Task: estimate the r²SCAN result for Cu_Hf in ordered Hf0.5Zr0.5O2 (Pc, monoclinic) (M_tot = 3 μ_B at q = +2, M_tot = 4 μ_B at q = +1, metastable state at q = +1) (remark: the same atoms are lower as another defect; one charge is never the lowest (negative U); one charge would lose its carrier to a band).
Answer: configuration-coordinate difference ΔQ between the q = +2 and q = +1 equilibrium geometries 9.61 amu^½ Å and max. atomic displacement, +2/+1 0.96 Å

Task: estimate the r²SCAN result for C_O in monoclinic Ga2O3 (on O bonded to 3 Ga at 1.87 Å on average, magnetization 0 μB per cell at charge +2 and 1 μB per cell at charge +1, not the lowest-energy form at charge +2) (remark: one charge is never the lowest (negative U)).
Answer: configuration-coordinate difference ΔQ between the q = +2 and q = +1 equilibrium geometries 3.25 amu^½ Å and max. atomic displacement, +2/+1 0.24 Å

Task: estimate the HSE06 result for V_P in cubic InP (F-43m, cubic) (spin state with total moment 1 μB for defect charge 0 and 0 μB for defect charge -1) (remark: one charge is never the lowest (negative U)).
Answer: configuration-coordinate difference ΔQ between the q = 0 and q = -1 equilibrium geometries 5.88 amu^½ Å and max. atomic displacement, 0/-1 0.24 Å

Task: estimate the DD-r2SCAN result for Mg_Si in alpha-quartz SiO2 (P3_221, trigonal) (spin state with total moment 1 μB for defect charge -1 and 0 μB for defect charge -2).
Answer: configuration-coordinate difference ΔQ between the q = -1 and q = -2 equilibrium geometries 2.43 amu^½ Å and max. atomic displacement, -1/-2 0.22 Å